Calculated properties

With PBE, we obtain for Ge2Si3C5 in P3m1, No. 156 a volume per atom of 11.2 A^3/atom.